Simulation summary

We ran PBEsol on RbCuTe$_{3}$ in #15 (remark: doubtful) and found that its density of states within about 0.2 eV of the Fermi level is 0.289 states/eV per atom.

When MoAs in #187 is calculated with rMS-RPBEl, the density of states within about 0.2 eV of the Fermi level is 0.438 states/eV per atom and the mean Fermi velocity is 5.587 10⁵ m/s.